Simulation summary

With r2SCAN, we obtain for the Hᵢ–Sr_Hf pair in monoclinic HfO₂ (net charge -1 e) a Hf Bader charge (one atom, 4.0 Å from the defect center) of 2.64 e and an O Bader charge (one atom, 4.9 Å from the defect center) of -1.35 e.